Mn4FeRu3Ni4Sn4 [P-43m] was studied in r2SCAN, where its net magnetic moment equals 1.26 μB per atom.